Calculated properties

formula	space group	system	functional	remark	out-of-plane strain normal to (0001) [%]
FeNbAs<sub>2</sub>Cl<sub>2</sub>	P-6m2	(0001) biaxial strain, ε = +2%	PBE+D3(BJ)	-	-2.817
GaAl5N4As2	P3m1	+1.5% biaxial strain in the (0001) plane	PBE	-	-0.952
ordered W<sub>0.5</sub>Mo<sub>0.5</sub>S<sub>2</sub>	P-6m2	(0001) biaxial strain, ε = -3%	PBE+D3(BJ)	-	1.034
KInS<sub>2</sub>	R-3m	(0001) biaxial strain, ε = +0.75%	PBEsol	-	-0.517
NbMoN<sub>2</sub>	P-3m1	(0001) biaxial strain, ε = +3%	PBEsol	-	-1.938
ordered ZnS<sub>0.5</sub>Se<sub>0.5</sub>	P3m1	(0001) biaxial strain, ε = -3.6%	PBEsol	-	2.394
ScGe2SbTe5	P3m1	+2% biaxial strain in the (0001) plane	rev-vdW-DF2	-	-1.591
GaInSb2	P3m1	+2% biaxial strain in the (0001) plane	LDA	-	-0.949
MgZn<sub>2</sub>O<sub>3</sub>	P3m1	(0001) biaxial strain, ε = -1%	PBEsol	-	1.057
ordered Ta<sub>0.8</sub>Nb<sub>0.2</sub>C	R-3m	(0001) biaxial strain, ε = +3%	LDA	-	-2.187
wurtzite GaP	P63mc	-0.5% biaxial strain in the (0001) plane	PBE	-	0.176
B3PSb2	P3m1	-1% biaxial strain in the (0001) plane	PBEsol	-	0.292
RbC<sub>8</sub>	P6/mmm	(0001) biaxial strain, ε = -1%	PBEsol	-	1.086
FeCoSn<sub>2</sub>	P6/mmm	(0001) biaxial strain, ε = +1.2%	PBE	-	-0.553
Al2PAs	R3m	-1.2% biaxial strain in the (0001) plane	PBEsol	-	0.674
In<sub>2</sub>Ga<sub>2</sub>S<sub>3</sub>Se	P3m1	(0001) biaxial strain, ε = +1%	PBE+D3(BJ)	-	-0.582
Se	P3<sub>1</sub>21	(0001) biaxial strain, ε = -0.8%	PBE+D3(BJ)	-	0.444
WMoS<sub>3</sub>Se	R3m	(0001) biaxial strain, ε = -1.5%	rev-vdW-DF2	-	0.924
Ga<sub>2</sub>AlPAs<sub>2</sub>	P3m1	(0001) biaxial strain, ε = -1%	PBE	-	0.448
FePSe3	R-3	-1.2% biaxial strain in the (0001) plane	PBE+D3(BJ)	doubtful	2.235
ordered Ga<sub>0.5</sub>Al<sub>0.5</sub>As	P3m1	(0001) biaxial strain, ε = -1.6%	PBEsol	-	0.762
Hf<sub>5</sub>C<sub>4</sub>N	R-3m	(0001) biaxial strain, ε = +2.4%	r2SCAN	-	-1.133
V<sub>2</sub>NbN<sub>3</sub>	P-6	(0001) biaxial strain, ε = +0.75%	r2SCAN	-	-0.311
wurtzite CuCl	P6<sub>3</sub>mc	(0001) biaxial strain, ε = +1.5%	PBEsol	-	-1.657